Computed values

Al2Tl2OSe3 (P3m1) / HSE06 hybrid DFT / computed E_gap 0.57 eV
MgZn2S2Se (Imm2, no. 44), on the lattice of CdZn2S2Se / HSE06 hybrid DFT / computed E_gap 3.05 eV
CdPbTeO6 (P312, no. 149), on the lattice of CdSnTeO6 / MS0 / computed E_gap 1.20 eV
BaCaS2O8 (R-3, no. 148) / HSE06 hybrid DFT / computed E_gap 8.07 eV
GaIn4As3P2 (R3m, no. 160) / HSE06 hybrid DFT / computed E_gap 0.53 eV
rutile PbO2 / HISS / computed E_gap 1.20 eV [lab value: optical gap 1.7 eV (β)]
YRh4P3 (P4/mmm, no. 123), on the lattice of CaRh4P3 / DFT (PBEsol) / computed E_gap 0.00 eV
BaWSe4 (I4_1/amd, no. 141), -2% biaxial strain in the (001) plane / DD-RSH-CAM / computed E_gap 2.11 eV
Mg6SSe2Te3 (Pm, no. 6), +1.2% biaxial strain in the (100) plane / MN15-L / computed E_gap 2.48 eV
TaAu (Pm-3m, no. 221), 1 + 1 superlattice / DFT-LDA / computed E_gap 0.00 eV
MgAgGaSe3 (Cm) / optPBE-vdW / computed E_gap 0.19 eV
RhAsSe (P2_13, no. 198) / GW (G0W0 from r2SCAN) / computed E_gap 1.73 eV
Zn2As3Br (C2/c, no. 15) / N12-SX / computed E_gap 2.06 eV
Ba2AlTaO6 (Fm-3m, no. 225), on the lattice of Sr2AlTaO6 / mTASK / computed E_gap 4.95 eV
TiVMoCo (Imm2) / DFT (PBEsol) / computed E_gap 0.00 eV
ZrTaGa (P4/nmm, no. 129) / r2SCAN meta-GGA / computed E_gap 0.00 eV
In4AlP3N2 (Cm, no. 8) / HSE06 hybrid DFT / computed E_gap 0.30 eV
ordered Sn0.25Ge0.75 (Cm, no. 8) / optB88-vdW / computed E_gap 0.00 eV
Sc3In2Al2N7 (R-3m, no. 166), +2% biaxial strain in the (0001) plane, other dimensions held / DFT (PBEsol) / computed E_gap 0.68 eV
InGa3S2Se4 (P1) / r2SCAN+SOC / computed E_gap 1.61 eV
FrAg3S2 (P-3m1) / r2SCAN+SOC / computed E_gap 2.35 eV
ordered Hf1.5Ti0.5Rh (P4mm, no. 99), -2.25% biaxial strain in the (001) plane / r2SCAN meta-GGA / computed E_gap 0.00 eV
ZrN (P6_3/mmc, no. 194) / HSE06 hybrid DFT / computed E_gap 0.00 eV [lab value: ZrN (phase not stated): band gap 0 eV (metallic, no gap)]
W2SiGe3 (C2) / r2SCAN meta-GGA / computed E_gap 0.00 eV